Al2O3 [R-3c], corundum-type structure, in biaxial tension in (0001), equal strains in the plane, free along its normal | r2SCAN (remark: on a k-mesh that may miss the band edges; past the first instability in r2SCAN) | calculated energy gap E_g at biaxial strain ε = 16%: 2.73 eV | calculated energy gap E_g at biaxial strain ε = 18%: 2.39 eV | calculated energy gap E_g at biaxial strain ε = 19.1%: 2.20 eV | calculated energy gap E_g at biaxial strain ε = 19.6%: 2.12 eV | calculated energy gap E_g at biaxial strain ε = 20%: 2.06 eV | calculated energy gap E_g at biaxial strain ε = 20.5%: 2.00 eV
OH-terminated amorphous HfO2 (6.7 OH nm⁻²), reaction MoCl5 → MoCl4* + Cl* at a full inhibitor layer of ethanol (bound by EtOH + OH* → C2H5O* + H2O; 5.9 per nm²), A = 1.19 nm² per cell | HSE06-D3(BJ)//r²SCAN+rVV10 (remark: not checked against measurements; from a constrained structure, not a true saddle; one patch of a glass that a learned potential made) | energy of the transition state with respect to the separated reactants: 0.24 eV | inhibitor-induced shift in transition-state energy (inhibited minus uninhibited surface, each at its best site): 3.14 eV